Computed values

crystal; symmetry; case; measured; theory; remark; result
ScPd3Au3; R-3; -; -; GGA-PBEsol; -; "average DOS within approximately ±0.4 eV of the Fermi level 0.491 states/eV per atom; polycrystalline shear modulus in the Voigt-Reuss-Hill approximation 46.77 GPa; E_VRH 128.4 GPa; stiffness matrix element C11 249.8 GPa; stiffness matrix element C12 140.5 GPa; stiffness matrix element C13 119.5 GPa"
Cr2PdTe6; P-31m; -; -; rVV10; -; lowest zone-center optical phonon frequency (negative if imaginary) 57.29 1/cm
K3Ni2F7; I4/mmm; -; -; HSE; not the ground state; "calculated largest eigenvalue gap in the neighborhood of the Fermi level 5.337 eV; calculated ε(lowest unoccupied) − ε(highest occupied) 5.337 eV; largest local spin magnetic moment μ_spin 1.810 Bohr magnetons"
β-B3Si; -; substitutional Sn impurity at the Si site (site 2 of 2), substitution level 1/8; -; HSE; -; substitution energy 1.11 eV
In6P4SbAs; C222; -; -; mTASK; -; me* 0.08 m_e
Ruddlesden-Popper dibarium stannate; I4/mmm; substitutional Rb impurity at the Ba site, substitution level 1/10; -; r²SCAN; -; substitution energy 4.69 eV
barium molybdate(VI) (BaMoO4); I41/amd; -; BaMoO4 (scheelite, I41/a): optical gap 4.3 eV (powder, solid-state synthesis at 900 C, crystallite size 154 nm, UV-Vis absorption); RS-DDH; -; "calculated largest eigenvalue gap in the neighborhood of the Fermi level 7.014 eV; calculated ε(lowest unoccupied) − ε(highest occupied) 7.014 eV"
MgIrRhAl; F-43m; -; -; GGA-PBEsol; -; K0 189 GPa
TiGeTe4; Cmc21; -; -; r2SCAN+D3(BJ); -; heat of formation -0.43 eV per atom
IrRuPt8Ni2Si8; Pm; -; -; BLYP; -; average DOS within approximately ±0.4 eV of the Fermi level 0.414 states/eV per atom
In3WO3F3; R3; -; -; r2SCANh; -; calculated band gap 2.31 eV
(100)-oriented LaRuNiAs2 surface; P4/nmm; 4.2 Å thick layer; -; r²SCAN; -; average DOS within approximately ±0.2 eV of the Fermi level 0.880 states/eV per atom
(101)-oriented Sr3Co2O4Cl2 surface; I4/mmm; 7.6 Å thick layer; -; r²SCAN; -; magnetic moment per atom 0.46 μB/atom
TiNb2Al9; Fmmm; neutral Nb vacancy, 36-atom cell; -; r2SCAN+D3(BJ); -; average DOS within approximately ±0.4 eV of the Fermi level 0.298 states/eV per atom
Co5Pt2Ni; R3m; substitutional Cu impurity at the Co site (site 3 of 5), 5% Cu doping; -; r²SCAN; -; "mean dopant–neighbour distance over the 12 closest atoms 2.558 angstrom; relative change in volume per atom 0.140 %"
Y2ScN3; Immm; -; -; GGA-PBEsol; -; heat of formation -1.87 eV per atom
La2RuSi; R3m; (11-20) surface, 6.3 Å film; -; GGA-PBEsol; -; average DOS within approximately ±0.2 eV of the Fermi level 0.992 states/eV per atom
RuAgBi2O6; R3; neutral vacancy on the Bi sublattice (site 2 of 2), simulation box of 30 atoms; -; HSE; -; "calculated largest eigenvalue gap in the neighborhood of the Fermi level 0.208 eV; calculated ε(lowest unoccupied) − ε(highest occupied) 0.077 eV; net spin magnetization integrated over the cell 6 Bohr magnetons; largest local spin magnetic moment μ_spin 1.635 Bohr magnetons"
Mg3ZrAu2; Pmc21; -; -; mBEEF; -; average DOS within approximately ±0.4 eV of the Fermi level 0.489 states/eV per atom
(100)-oriented SrAg2Zn2 surface; P4/nmm; 8.9 Å thick layer; -; GGA-PBEsol; -; calculated band gap 0.00 eV
CaAs2; Pnma; (010) surface, 7.6 Å film; -; PET-OMAD-S (machine-learned potential); -; surface formation energy 0.56 J/m^2
Ba2ScZrO6; Fm-3m; substitutional Mo impurity at the Zr site, substitution level 1/4; -; r2SCAN+rVV10; -; substitution energy -0.33 eV
(10-11)-oriented NiSn surface; P6/mmm; 8.3 Å thick layer; -; HISS; doubtful: it includes the strain energy of another functional's geometry; surface formation energy 1.36 J/m^2
(110)-oriented Ti4AuIn3 surface; P4/mmm; 8.3 Å thick layer; -; HISS; -; calculated band gap 0.00 eV